Computed values

Task: estimate the ωB97M-V/C-PCM//B3LYP-D4 result for the aqueous cleavage of the Si-Si bond of Si(BH3⁻)(SiH3)(OH)-SiH3 (a cluster model of silicon with boron) by water (3 further explicit waters, in pure water, direct path with no adduct) (remark: this method missed its lab check; the change with temperature is unreliable).
Answer: log10(k_Eyring/s⁻¹) per bond at 80 °C in pure water -5.0 and log10(k_Eyring/s⁻¹) per bond at 160 °C in pure water -3.2

Q: What does r2SCAN-D4/SMD//B3LYP-D4 give for the wet-etch step in which aqueous OH⁻ breaks the Hf-O bond of the HfO2 cluster model Hf(OH)3-OHf(OH)3 (no further explicit waters, etchant at 1 mol/L, hydrolysis) (remark: this method missed its lab check; the change with temperature is unreliable; the metal has fewer neighbors than in many solids, so may react far more easily than its film; the metal may hold too few waters; with so few waters the separated reactants lie too high, so the etchant seems too reactive; ωB97M-V's barriers on metals are below measured ones; forms with a further bridge, which can be much lower, were left out)?
A: The log10 of the Eyring rate constant per bond (s⁻¹) at 80 °C and 1 M etchant is -0.7.

Q: What does r2SCAN-D4/SMD//B3LYP-D4 give for the aqueous cleavage of the Hf-O bond of Hf(OH)3-OZr(OH)3 (a cluster model of doped or mixed HfO2) by F⁻ (3 further explicit waters, etchant at 1 mol/L, a path on which the metal first binds the new group) (remark: this method missed its lab check; the change with temperature is unreliable; the metal has fewer neighbors than in many solids, so may react far more easily than its film; the metal may hold too few waters; ωB97M-V's barriers on metals are below measured ones; forms with a further bridge, which can be much lower, were left out)?
A: The log10 of the Eyring rate constant per bond (s⁻¹) at 80 °C and 1 M etchant is 4.3.

Task: estimate the ωB97M-V/C-PCM//B3LYP-D4 result for the wet-etch step in which aqueous OH⁻ breaks the Si-Ge bond of Si(OSiH3)2(GeH3)-GeH3 (cluster model for SiGe with native oxide on top) (3 further explicit waters, etchant at 1 mol/L, associative path) (remark: this method missed its lab check; the change with temperature is unreliable; ωB97M-V's barriers for Ge and SiGe are far above those from measured etch rates).
Answer: log10 of the Eyring rate constant per bond (s⁻¹) at 80 °C and 1 M etchant 4.2

Q: What does r2SCAN-D4/SMD//B3LYP-D4 give for the cleavage of the Al–Sb bond by HCl in water for the Al(OH)2(H2O)-SbH2 cluster model of AlSb (3 further explicit waters, etchant at 1 mol/L, its parts already together, a path on which the metal first binds the new group) (remark: this method missed its lab check; the change with temperature is unreliable; the metal has fewer neighbors than in many solids, so may react far more easily than its film; the metal may hold too few waters; ωB97M-V's barriers on metals are below measured ones)?
A: The log₁₀(k_TST/s⁻¹) per bond (80 °C, [preassociated etchant] = 1 M) is 8.0.

Task: estimate the PBE0-D3(BJ)/SMD//B3LYP-D4 result for the aqueous-phase reaction of HO2⁻ with the silicon cluster model SiH(SiH3)2-SiH3 that breaks the Si–Si bond but not the O–O bond (3 further explicit waters, etchant at 1 mol/L, associative path) (remark: this method missed its lab check; the change with temperature is unreliable).
Answer: log10 of the Eyring rate constant per bond (s⁻¹) at 80 °C and 1 M etchant -0.9

Q: What does ωB97M-V/C-PCM//B3LYP-D4 give for the silicon nitride wet-etch step in which aqueous F⁻ with NH4⁺ breaks the Si-N bond of the model cluster Si(NH2)2(OH)-NHSiH3 (3 further explicit waters, etchant at 1 mol/L, its parts already together, associative path) (remark: this method missed its lab check; the change with temperature is unreliable; probably overstates the barrier, as another protonated group would leave first; ωB97M-V's Si-N barriers are far below those from measured etch rates)?
A: The log₁₀(k_TST/s⁻¹) per bond (80 °C, [preassociated etchant] = 1 M) is 3.3.

Task: estimate the PBE0-D3(BJ)/SMD//B3LYP-D4 result for the aqueous cleavage of the Si-O bond of Si(CH3)2(CH2OC(O)(C(CH3)(=CH2)))-OCH3 by OH⁻ (3 further explicit waters, etchant at 1 mol/L, associative path) (remark: this method missed its lab check; the change with temperature is unreliable).
Answer: log10 of the Eyring rate constant per bond (s⁻¹) at 80 °C and 1 M etchant 2.2

Task: estimate the ωB97M-V/C-PCM//B3LYP-D4 result for neutral hydrolysis of the Si–O bond in the Hf silicate model cluster Si(OH)3-OHf(OH)3 in water (3 further explicit waters, in pure water, associative path) (remark: this method missed its lab check; the change with temperature is unreliable; the metal has fewer neighbors than in many solids, so may react far more easily than its film; the metal may hold too few waters; forms with a further bridge, which can be much lower, were left out).
Answer: log10(k_Eyring/s⁻¹) per bond at 80 °C in pure water 0.8 and log10(k_Eyring/s⁻¹) per bond at 160 °C in pure water 2.8

Q: What does PBE0-D3(BJ)/SMD//B3LYP-D4 give for the aqueous cleavage of the Si-O bond of Si(CH3)3-OSi(OH)3 (a cluster model of a silylated oxide or low-k film) by H3PO4 (3 further explicit waters, etchant at 1 mol/L, direct path with no adduct) (remark: this method missed its lab check; the change with temperature is unreliable)?
A: The log10 of the Eyring rate constant per bond (s⁻¹) at 80 °C and 1 M etchant is -4.7 and the log10 of the Eyring rate constant per bond (s⁻¹) at 160 °C and 1 M etchant is -3.3.

Task: estimate the LC-ωPBE-D3(BJ)/SMD//B3LYP-D4 result for the aqueous cleavage of the Ti-O bond of Ti(OH)3-OTi(OH)3 (a cluster model of TiO2) by water (helped by NH3) (3 further explicit waters, etchant at 1 mol/L, hydrolysis) (remark: this method missed its lab check; the change with temperature is unreliable; the metal has fewer neighbors than in many solids, so may react far more easily than its film; the metal may hold too few waters; ωB97M-V's barriers on metals are below measured ones; forms with a further bridge, which can be much lower, were left out).
Answer: log10 of the Eyring rate constant per bond (s⁻¹) at 80 °C and 1 M etchant 6.4

Task: estimate the DLPNO-CCSD(T)/CBS//B3LYP-D4 plus ωB97M-V/SMD solvation result for silicon–fluorine bond cleavage in SiF3-F by NH3 under aqueous conditions (3 further explicit waters, etchant at 1 mol/L, associative path) (remark: this method missed its lab check; the change with temperature is unreliable).
Answer: log10 of the Eyring rate constant per bond (s⁻¹) at 80 °C and 1 M etchant 0.4

Q: What does LC-ωPBE-D3(BJ)/SMD//B3LYP-D4 give for the aqueous cleavage of the Ge-N bond of Ge(OH)3-NHGeH3 (a cluster model of germanium oxynitride) by H3PO4 (3 further explicit waters, etchant at 1 mol/L, associative path) (remark: this method missed its lab check; the change with temperature is unreliable)?
A: The log10 of the Eyring rate constant per bond (s⁻¹) at 80 °C and 1 M etchant is 6.4 and the log10 of the Eyring rate constant per bond (s⁻¹) at 160 °C and 1 M etchant is 7.1.

Q: What does r2SCAN-D4/SMD//B3LYP-D4 give for Si–N bond cleavage by F⁻ in the silicon nitride cluster model Si(OH)3-N(SiH3)2 in aqueous solution (3 further explicit waters, etchant at 1 mol/L, associative path) (remark: this method missed its lab check; the change with temperature is unreliable; ωB97M-V's Si-N barriers are far below those from measured etch rates)?
A: The log10 of the Eyring rate constant per bond (s⁻¹) at 80 °C and 1 M etchant is 0.9.

Task: estimate the r2SCAN-D4/SMD//B3LYP-D4 result for the aqueous cleavage of the Ga-N bond of [Ga(OH)3-NH2]⁻ (a cluster model of GaN in an alkali) by H2O2 (keeping its O-O bond) (3 further explicit waters, etchant at 1 mol/L, a path on which the metal first binds the new group) (remark: this method missed its lab check; the change with temperature is unreliable; the metal has fewer neighbors than in many solids, so may react far more easily than its film; the metal may hold too few waters; ωB97M-V's barriers on metals are below measured ones).
Answer: log10 of the Eyring rate constant per bond (s⁻¹) at 80 °C and 1 M etchant 8.4

Task: estimate the ωB97M-V/C-PCM//B3LYP-D4 result for B–F bond cleavage in [B(OH)2F-F]⁻ by OH⁻ in aqueous solution (3 further explicit waters, etchant at 1 mol/L, dissociative path) (remark: this method missed its lab check; the change with temperature is unreliable; continuum solvation is poor at so high a charge).
Answer: log10 of the Eyring rate constant per bond (s⁻¹) at 80 °C and 1 M etchant 0.4

Task: estimate the LC-ωPBE-D3(BJ)/SMD//B3LYP-D4 result for the attack of the F⁻ ion on Si(SiH3)3–Cl (a cluster mimicking halogen-etched silicon) with Si–Cl bond cleavage under aqueous conditions (3 further explicit waters, etchant at 1 mol/L, associative path) (remark: this method missed its lab check; the change with temperature is unreliable; rough, as its top isn't a saddle).
Answer: log10 of the Eyring rate constant per bond (s⁻¹) at 80 °C and 1 M etchant 5.9

Q: What does PBE0-D3(BJ)/SMD//B3LYP-D4 give for Si-N bond breaking by acid hydrolysis (H3O⁺ in water, Si3N4 cluster model Si(NHSiH3)(NH2)2-NHSiH3) (3 further explicit waters, etchant at 1 mol/L, associative path) (remark: this method missed its lab check; the change with temperature is unreliable; probably overstates the barrier, as another protonated group would leave first; ωB97M-V's Si-N barriers are far below those from measured etch rates)?
A: The log10 of the Eyring rate constant per bond (s⁻¹) at 80 °C and 1 M etchant is 3.7 and the log10 of the Eyring rate constant per bond (s⁻¹) at 160 °C and 1 M etchant is 5.1.

Task: estimate the ωB97M-V/C-PCM//B3LYP-D4 result for wet-chemical Si-Si bond oxidation by aqueous peracetic acid in a SiH2(OH)-SiH3 cluster representing silicon (3 further explicit waters, etchant at 1 mol/L, multistep oxidation) (remark: this method missed its lab check; the change with temperature is unreliable).
Answer: log10 of the Eyring rate constant per bond (s⁻¹) at 80 °C and 1 M etchant -2.3

Q: What does DLPNO-CCSD(T)/CBS//B3LYP-D4 plus ωB97M-V/SMD solvation give for the aqueous cleavage of the Si-H bond of Si(SiH3)F2-H (a cluster model of silicon) by OH⁻ (3 further explicit waters, etchant at 1 mol/L, associative path) (remark: this method missed its lab check; the change with temperature is unreliable)?
A: The log10 of the Eyring rate constant per bond (s⁻¹) at 80 °C and 1 M etchant is 0.9.

Task: estimate the LC-ωPBE-D3(BJ)/SMD//B3LYP-D4 result for Si-Si bond cleavage by aqueous OH⁻ in the Si(OSiH3)2(SiH3)-SiH3 cluster model of silicon beneath its native oxide (3 further explicit waters, etchant at 1 mol/L, associative path) (remark: this method missed its lab check; the change with temperature is unreliable; rough, as its top isn't a saddle).
Answer: log10 of the Eyring rate constant per bond (s⁻¹) at 80 °C and 1 M etchant 5.2

Task: estimate the PBE0-D3(BJ)/SMD//B3LYP-D4 result for F⁻-induced Si–C bond scission in Si(CH3)2(OH)–CH3 (low-k SiCOH cluster model) in aqueous solution (3 further explicit waters, etchant at 1 mol/L, direct path with no adduct) (remark: this method missed its lab check; the change with temperature is unreliable).
Answer: log10 of the Eyring rate constant per bond (s⁻¹) at 80 °C and 1 M etchant -14.2

Q: What does ωB97M-V/C-PCM//B3LYP-D4 give for the aqueous cleavage of the Si-N bond of Si(NH2)3-N(SiH3)2 (a cluster model of silicon nitride) by HO2⁻ (keeping its O-O bond) (3 further explicit waters, etchant at 1 mol/L, associative path) (remark: this method missed its lab check; the change with temperature is unreliable; ωB97M-V's Si-N barriers are far below those from measured etch rates)?
A: The log10 of the Eyring rate constant per bond (s⁻¹) at 80 °C and 1 M etchant is -0.1.

Task: estimate the r2SCAN-D4/SMD//B3LYP-D4 result for the aqueous cleavage of the Si-O bond of Si(OH)3-OB(OH)3⁻ (a cluster model of borosilicate glass) by water (3 further explicit waters, in pure water, associative path) (remark: this method missed its lab check; the change with temperature is unreliable).
Answer: log10(k_Eyring/s⁻¹) per bond at 80 °C in pure water -1.2 and log10(k_Eyring/s⁻¹) per bond at 160 °C in pure water -0.3

Q: What does ωB97M-V/C-PCM//B3LYP-D4 give for Si-N bond scission by aqueous NH3 in Si(NH2)2F-NHSiH3 (a model cluster for Si3N4) (3 further explicit waters, etchant at 1 mol/L, associative path) (remark: this method missed its lab check; the change with temperature is unreliable; probably overstates the barrier, as another protonated group would leave first; ωB97M-V's Si-N barriers are far below those from measured etch rates)?
A: The log10 of the Eyring rate constant per bond (s⁻¹) at 80 °C and 1 M etchant is -2.1.

Task: estimate the r2SCAN-D4/SMD//B3LYP-D4 result for the aqueous oxidation of the Ge-H bond of GeH(GeH3)2-H (a cluster model of germanium) by H2O2 with HF (3 further explicit waters, etchant at 1 mol/L, its parts already together, one-step oxidation) (remark: this method missed its lab check; the change with temperature is unreliable; B3LYP-D4 and ωB97M-V disagree, so the saddle may be misplaced; ωB97M-V's barriers for Ge and SiGe are far above those from measured etch rates).
Answer: log₁₀(k_TST/s⁻¹) per bond (80 °C, [preassociated etchant] = 1 M) -0.4

Task: estimate the LC-ωPBE-D3(BJ)/SMD//B3LYP-D4 result for solution-phase Si–Br scission by HF (halogen-etched silicon model cluster SiH2(SiH3)–Br, water as solvent) (3 further explicit waters, etchant at 1 mol/L, associative path) (remark: this method missed its lab check; the change with temperature is unreliable; rough, as its top isn't a saddle).
Answer: log10 of the Eyring rate constant per bond (s⁻¹) at 80 °C and 1 M etchant 6.3

Task: estimate the LC-ωPBE-D3(BJ)/SMD//B3LYP-D4 result for the aqueous cleavage of the Ti-N bond of Ti(NH2)3-NHTi(NH2)3 (a cluster model of a nitrogen-rich nitride of Ti) by H2O2 (keeping its O-O bond) (3 further explicit waters, etchant at 1 mol/L, a path on which the metal first binds the new group) (remark: this method missed its lab check; the change with temperature is unreliable; another path, with a much lower barrier, may be taken instead; the metal has fewer neighbors than in many solids, so may react far more easily than its film; the metal may hold too few waters; ωB97M-V's barriers on metals are below measured ones; forms with a further bridge, which can be much lower, were left out).
Answer: log10 of the Eyring rate constant per bond (s⁻¹) at 80 °C and 1 M etchant 6.0

Task: estimate the DLPNO-CCSD(T)/CBS//B3LYP-D4 plus ωB97M-V/SMD solvation result for Si-N bond breaking by acid hydrolysis (H3O⁺ in water, Si3N4 cluster model Si(NH2)3-N(SiH3)2) (3 further explicit waters, etchant at 1 mol/L, associative path) (remark: this method missed its lab check; the change with temperature is unreliable; probably overstates the barrier, as another protonated group would leave first; ωB97M-V's Si-N barriers are far below those from measured etch rates).
Answer: log10 of the Eyring rate constant per bond (s⁻¹) at 80 °C and 1 M etchant -0.1 and log10 of the Eyring rate constant per bond (s⁻¹) at 160 °C and 1 M etchant 2.0

Task: estimate the r2SCAN-D4/SMD//B3LYP-D4 result for the aqueous cleavage of the Si-C bond of Si(OH)3-CH=CH2 (a cluster model of a low-k film, as made or after a plasma) by F⁻ (3 further explicit waters, etchant at 1 mol/L, associative path) (remark: this method missed its lab check; the change with temperature is unreliable).
Answer: log10 of the Eyring rate constant per bond (s⁻¹) at 80 °C and 1 M etchant -7.1

Task: estimate the ωB97M-V/C-PCM//B3LYP-D4 result for the aqueous oxidation of the Si-Si bond of SiH2(OH)-SiH2SiH3 (a cluster model of silicon) by HO2⁻ (3 further explicit waters, etchant at 1 mol/L, multistep oxidation) (remark: this method missed its lab check; the change with temperature is unreliable).
Answer: log10 of the Eyring rate constant per bond (s⁻¹) at 80 °C and 1 M etchant 9.3

Task: estimate the r2SCAN-D4/SMD//B3LYP-D4 result for F⁻ attack on a SiF3-OSiF3 cluster representing SiO2 with Si–O bond rupture in aqueous medium (3 further explicit waters, etchant at 1 mol/L, associative path) (remark: this method missed its lab check; the change with temperature is unreliable).
Answer: log10 of the Eyring rate constant per bond (s⁻¹) at 80 °C and 1 M etchant 7.1